formation of CdCl(OH)(H$_{2}$O)$_{2}$ and SeH$_{2}$ from HCl and Cd(OH)(SeH)(H$_{2}$O)$_{2}$ in aqueous solution, 1 M undissociated species in pure water, implicit solvent only
functional: DLPNO-CCSD(T)/CBS//B3LYP-D4 plus ωB97M-V/SMD solvation
remark: checked against only a few measurements
G(products) − G(reactants) at 25 °C: -26.8 kJ/mol

Rh(211) surface step HCOOH(a) → COOH(a) + H(a) (1.7 MeCp/nm² preadsorbed), simulation cell of 1.78 nm² in the surface plane
functional: r²SCAN+rVV10//rev-vdW-DF2
remark: the same calculation in rev-vdW-DF2 missed its lab check on clean surfaces' barriers; the layer has a lower arrangement that the search missed; no saddle, as the path falls straight to the products; the slab's lower magnetic state isn't used; the top lies below the separated reactants or products
top of the proposed energy profile, referenced to the adsorbed reactant: -0.02 eV
maximum of the proposed path's energy profile (separately adsorbed products set to zero): 0.83 eV

Me-amd adsorbed on Ru(10-15) precovered with 17.7 Si per nm², 1.69 nm² cell, Me-amd: N,N'-dimethylacetamidinate
functional: rev-vdW-DF2
remark: the surface itself rearranges; the layer rearranges into a lower form than its reference; the layer is metastable
d$_{min}$(N–Si), adsorbate N to surface Si: 1.80 Å
maximum C-N bond length within the adsorbate: 1.48 Å
C–C bond distance in the adsorbate: 1.50 Å

AlAs (F$\bar{4}$3m), Si_As at the Al core of the 90° Shockley partial dislocation, Burgers vector 1/6⟨112⟩, line along ⟨110⟩, glide plane (111), core structure: glide set, with the double-period reconstruction, one defect per 16.1 Å of line
functional: r²SCAN
remark: this method missed its lab check in Si; includes the potential of a charged line, which depends on the cell
segregation energy to the dislocation with E$_{F}$ at VBM + 0.78 eV, sign chosen so that positive means attraction: 0.92 eV
segregation energy to the dislocation with E$_{F}$ at VBM + 1.29 eV, sign chosen so that positive means attraction: 0.07 eV

gaseous S(NMe2)2, name: bis(dimethylamido)sulfur
functional: ωB97X-D3(BJ)
distance between the central S atom and a coordinating N atom: 1.670 Å
N–S–N angle: 111 degrees

O vacancy near the interfaces of HfO$_{2}$ over SiO$_{2}$ on Si(001), 1.8 Å into the amorphous HfO2 from interface 3, the second interface of SiO2 with HfO2, at a site bonded to 3 Hf, Fermi level at the VBM of Si, against O2 molecules
functional: HSE
remark: one site in one model; not checked against measurements
ΔH$_{f}$ (q = +1): 5.44 eV
ΔH$_{f}$ (q = 0): 6.66 eV

SiO$_{2}$ layer on the 4H-SiC(1$\bar{1}$00) surface, O atom (bonded to 1 C at 1.13 Å; bonded to the added C; 2.2 Å into the amorphous SiO2 from the interface) at interstitial C (charge +1; spin moment 1 μB; 1.1 Å into the amorphous SiO2 from the interface) in a stack
functional: HSE
remark: one small model of the interface; includes a wider rearrangement of the stack; atoms move off their sites
oxygen partial atomic charge (IAO scheme, ground state): -0.18 e

Ti5Si3 (P63/mcm), H migration by the interstitial mechanism
functional: r²SCAN+rVV10 on rescaled r²SCAN geometries
remark: not checked against measurements
migration energy for three-dimensional diffusion excluding zero-point energy: 1.52 eV
3D diffusion barrier with r2SCAN zero-point correction: 1.56 eV